Calculated properties

Calculations on AmAt2·2H2O [C2/c, No. 15] with r²SCAN yield a hole band mass in a direction inclined at 3° to [001] of 35 m0.

With r²SCAN, we obtain for Fe1 V3 [P4/mmm, No. 123] an Im ε_inter at ħω = 0.5 eV of 54, an Im ε_inter at ħω = 0.75 eV of 53, an Im ε_inter at ħω = 1 eV of 42, an Im ε_inter at ħω = 1.25 eV of 37, an Im ε_inter at ħω = 1.5 eV of 35 and an Im ε_inter at ħω = 2 eV of 25.

With r2SCAN+U, we obtain for Zr3VF15 [R-3c] a net magnetization of 0.11 μB per atom.

With r²SCAN, we obtain for In1 La1 Pd2 [Pmma, No. 51] an average Bader volume of La of 22.4 Å3, an average Bader volume of Pd of 19.9 Å3 and an average Bader volume of In of 26.4 Å3.

Calculations on TlTmTe2 [R-3m] with r2SCAN+rVV10 yield an elastic constant C11 of 67.9 GPa, an elastic constant C12 of 18.0 GPa, an elastic constant C13 of 26.0 GPa, an elastic constant C33 of 61.6 GPa, an elastic constant C44 of 30.4 GPa and an elastic constant C14 of 13.0 GPa.

Calculations on B1 Gd1 Ir1 N1 [P4/nmm, No. 129] with r²SCAN yield a Gd 5d partial density of states at the Fermi level per eV per Gd atom of 0.13, a Gd 4f partial density of states at the Fermi level per eV per Gd atom of 0.012, an Ir 5d partial density of states at the Fermi level per eV per Ir atom of 0.27, a B 2p partial density of states at the Fermi level per eV per B atom of 0.055 and a N 2p partial density of states at the Fermi level per eV per N atom of 0.025.

Calculations on Ag2 Si4 Sr3 [C2/m, No. 12] with r²SCAN yield a nearest-neighbour Si–Si distance of 2.31 Å, a nearest-neighbour Ag–Si distance of 2.49 Å and a nearest-neighbour Sr–Si distance of 3.32 Å.

Calculations on C26H30N8NiS4 [P-1] with r2SCAN+rVV10 yield an average Bader volume of Ni of 14.1 Å3, an average Bader volume of C of 9.8 Å3, an average Bader volume of N of 16.4 Å3, an average Bader volume of H of 6.2 Å3 and an average Bader volume of S of 26.2 Å3.

Calculations on Cu3 La4 Ni1 [Pm, No. 6] with r²SCAN yield an elastic constant C11 of 57.3 GPa, an elastic constant C12 of 41.9 GPa, an elastic constant C13 of 52.1 GPa, an elastic constant C22 of 78.8 GPa, an elastic constant C23 of 38.2 GPa and an elastic constant C33 of 72.4 GPa.

With r²SCAN, we obtain for Cu1 Sb1 V1 [I4/mmm, No. 139] a nearest-neighbour V–Cu distance of 2.68 Å and a nearest-neighbour Cu–Sb distance of 2.69 Å.

With r2SCAN+rVV10, we obtain for Cs1 Cu1 Np1 Se3 [Cmcm, No. 63] a nearest-neighbour Cu–Se distance of 2.42 Å, a nearest-neighbour Np–Se distance of 2.81 Å and a nearest-neighbour Cs–Se distance of 3.58 Å.

With r²SCAN, we obtain for Ir2 La1 Pt1 Y2 Zn3 [Amm2, No. 38] a Fermi-level density of states of 0.49 per eV per atom.